Simulation summary

Formula	Case	Method	Remark	Relative TS energy ΔE_TS (w.r.t. the gas-phase reactant and guest-free glass) [eV]	Energy barrier relative to the most stable pre-reaction complex at the bond [eV]
methylated silica glass (SiCOH) with equal numbers of methyl groups and Si atoms (simulation cell Si₂₂C₂₂O₃₃H₆₆)	reaction Si-CH3 + HBr → Si-Br + CH4 of one molecule with one Si-CH3 bond, typical bond of 1.84 Å, Si under attack with bonds to O at 1.63, 1.63, 1.63 Å and to C at 1.84 Å, leaving C bonded to 3 H and 1 Si, making 111°, 111° and 111° with the bond	PBE0-D3(BJ) on r2SCAN+rVV10 geometries	barely checked against measurements; the glass is a bond-switching model; probably about 0.2 eV too low, to judge by coupled cluster on molecules	1.61	1.76